Simulation summary

Compound  Space group  Functional  Density [g/cm³]  Energy above competing phases [meV/atom]  Cohesive energy [eV/atom]
Mg$_2$SnGeN$_4$  Pc  r²SCAN  4.80  6  4.33